| Formula | Symmetry | Theory | Result |
|---|---|---|---|
| monoclinic C6Hf5Zr | C2/m, monoclinic | r²SCAN | nearest-neighbour bond length d(Hf–C) 2.31 angstrom; nearest-neighbour bond length d(Zr–C) 2.34 angstrom |
| hexagonal H9ReSr | P6_3/mmc, hexagonal | r²SCAN | m* of holes parallel to the (001) plane 1.2 m₀; c-axis hole mass mh,c 0.76 m₀ |
| tetragonal IrSi3Sm | I4mm, tetragonal | r²SCAN | nearest-neighbour bond length d(Ir–Si) 2.34 angstrom; nearest-neighbour bond length d(Sm–Si) 3.09 angstrom |
| CsLiCeCl6 | P-31c | r2SCAN+rVV10 | number of 5p electrons per cesium atom in filled states 6.0; mean energy of the filled cesium 5p states measured from the valence band edge -5.54 eV; number of 5d electrons per cerium atom in filled states 2.0; number of 4f electrons per cerium atom in filled states 0.9; mean energy of the filled cerium 4f states measured from the valence band edge -0.53 eV; number of 3p electrons per chlorine atom in filled states 5.5 |
| tetragonal InLaY | I4mm, tetragonal | r²SCAN | L* 79; CIELAB a* 0.00; CIE b* 0.00; chroma in the CIE L*a*b* colour space 0.00 |
| monoclinic Ag2Br6Cs2Sr | C2/m, monoclinic | r2SCAN+rVV10 | ⟨q_Bader⟩(Cs) 0.86 e; ⟨q_Bader⟩(Ag) 0.46 e; ⟨q_Bader⟩(Sr) 1.58 e; ⟨q_Bader⟩(Br) -0.70 e |
| orthorhombic BNiTa | Cmcm, orthorhombic | r²SCAN | electronic DOS at the Fermi energy 0.33 per eV per atom |
| Eu2Os2Si2B | C2/m | r²SCAN | formation energy from the elements -0.63 eV/atom |